Simulation summary

IrSi in Pnma, freestanding [010]-oriented nanowire, 1.33 nm in diameter,, wire stoichiometry Ir16Si16, 32 atoms in the 1D unit cell by PBEsol on rescaled r²SCAN geometries (remark: not checked against measurements) => excess energy over the bulk crystal (0 K) 0.686 eV/atom, excess energy per nominal surface area (0 K) 2.60 J/m²
tetragonal SrTiO3 in I4/mcm, Mn on Ti's site, net spin 4 μB at charge -1 and 5 μB at charge -2 by HSE06 + one-dimensional multiphonon theory (remark: depends on the cell's size; may include a distortion of the host itself; from an extrapolated curve; other routes probably dominate; such values missed their lab check badly, and real capture can be far faster) => direct multiphonon capture cross-section at 300 K (hole capture at charge -2) 7.7e-20 cm², direct multiphonon capture cross-section at 150 K (hole capture at charge -2) 1.9e-20 cm², direct multiphonon capture cross-section at 450 K (hole capture at charge -2) 3.4e-19 cm², direct multiphonon capture coefficient at 300 K (hole capture at charge -2) 5e-13 cm³/s, activation energy of the capture cross-section near 300 K (hole capture at charge -2) 0.08 eV